Simulation summary

HfZr$_2$CoNi$_2$Al$_3$ (Amm2) by HISS → N(E) within ~0.4 eV of E$_F$ 0.411 states/eV per atom, ΔE$_{mix}$ vs. P-62m Zr$_3$CoNi$_2$Al$_3$ and P-62m Hf$_3$CoNi$_2$Al$_3$ 0.188 meV/atom
Y3InN2 (P63/mmc), Ti substituting for Y (3-fold site), 1 in 18 by DFT-r2SCAN → N(E) within ~0.4 eV of E$_F$ 0.327 states/eV per atom